First-principles data

| Compound | Symmetry | Case | Functional | Remark | Substitution energy [eV] |
|---|---|---|---|---|---|
| N2 P1 Zr4 | Cmcm | C_N, site fraction 1/8 | MACE-MPA-0 (machine-learned potential) | - | 1.56 |
| Ni5GeSi | P4/mmm | Ga substituting for Ge, 1 in 4 | MACE-MPA-0 (machine-learned potential) | - | -0.11 |
| Al1 B2 Lu1 O6 | R3̄ | Cd_Al, site fraction 1/4 | DFT (PBEsol) | - | 7.22 |
| S4 V1 W1 | P3̄m1 | Sc_V, site fraction 1/6 | PET-OMat-S (machine-learned potential) | doubtful: it includes the strain energy of another functional's geometry | -0.25 |
| AgNCO | P21/m | Sn substituting for N, 1 in 8 | r²SCAN+D3(BJ) | - | 2.69 |
| O4 Rh1 Ta1 | P2/c | Pt_Rh, site fraction 1/4 | OFR2 | doubtful: it includes the strain energy of another functional's geometry | 1.91 |
| KEuSiS4 | P21/m | Sb substituting for Si, 1 in 4 | DFT (PBEsol) | - | 1.92 |
| Al3 Fe1 Zr2 | R3̄m | Hf_Zr, site fraction 1/8 | hybrid DFT (HSE06) | doubtful: it includes the strain energy of another functional's geometry | 0.07 |
| beta-GaSe | P63/mmc | Li substituting for Ga, 1 in 16 | HSE06+D3(BJ) | doubtful: it includes the strain energy of another functional's geometry | 1.05 |
| Sb5 Se1 Y6 | C2/m | As_Sb (site 2 of 3), site fraction 1/15 | DFT (LDA) | doubtful: it includes the strain energy of another functional's geometry | -0.68 |
| CrVO4-type InVO₄ | - | Ga_V, site fraction 1/6 | DFT (r2SCAN) | - | 6.74 |
| Hf5 Si3 | P3̄1m | Sr_Hf (15-fold site), site fraction 1/30 | hybrid DFT (HSE06) | doubtful: it includes the strain energy of another functional's geometry | 2.70 |
| ordered In₀.₄Al₀.₆P₀.₄As₀.₆ | Cm | Si_P (next to 4 Al), site fraction 1/6 | LAK | doubtful: it includes the strain energy of another functional's geometry | 2.39 |
| C1 Ni3 | P6₃22 | Cu_Ni, site fraction 1/18 | SevenNet-0 (machine-learned potential) | - | 0.59 |
| Fe4Al3Ge | P4/mmm | Pb substituting for Al (site 2 of 2), 1 in 12 | DFT (PBEsol) | - | 3.11 |
| Hf5 In2 Nb1 | C2/m | Mg_In, site fraction 1/8 | SevenNet-0 (machine-learned potential) | doubtful: it relaxed to a cell whose proportions differ from the given one's by over 8% | 0.48 |